DFT results

When Fe2PtNi in Pmmm (-0.8% biaxial strain in the (010) plane) is calculated with PBEsol, the volume per atom is 12.1 Å³/atom.